Computed values

- Ta$_{2}$Y$_{4}$Si$_{3}$C$_{3}$ in C2/c: DFT-r2SCAN electrons per atom (filled shells, Y 4d) 2.0, electrons per atom (filled shells, Ta 5d) 3.8, electrons per atom (filled shells, Si 3p) 2.9, band centre from the Fermi level (filled shells, Si 3p) -3.22 eV, electrons per atom (filled shells, C 2p) 3.3, band centre from the Fermi level (filled shells, C 2p) -3.05 eV
- CuCo$_{2}$Ta in P4/mmm: DFT-r2SCAN electrons per atom (filled shells, Ta 5d) 4.1, band centre from the Fermi level (filled shells, Ta 5d) -3.64 eV, electrons per atom (filled shells, Co 3d) 8.0, band centre from the Fermi level (filled shells, Co 3d) -2.17 eV, electrons per atom (filled shells, Cu 3d) 9.6, band centre from the Fermi level (filled shells, Cu 3d) -3.80 eV